First-principles data

Formula; Space group; Functional; Result
Nb2Ga3Al4; C2/m; DFT (r2SCAN); "Re(ε) at 633 nm 21; imaginary part of the dielectric function at 633 nm 27"
rubidium guanidinate; Pnma; r2SCAN+rVV10; bulk modulus 28 GPa
Ti3Co2Au3; P-62m; DFT (r2SCAN); "logarithmic derivative of the magnetic moment with respect to volume 5.32; bulk modulus B 154 GPa"
Mg5Rh2; Ibam; DFT (r2SCAN); "Re(ε) at 633 nm -12; imaginary part of the dielectric function at 633 nm 17"